r2SCAN+rVV10 run on a (110) superlattice of perovskite BaTiO3 and CaTiO3, 1 and 1 cation planes in turn, stress-free (remark: not checked against measurements; functionals give different forms of the perovskite cell) finished: relative energy ΔE referenced to 0.5 perovskite BaTiO3 and 0.5 perovskite CaTiO3 = 185.9 meV per formula unit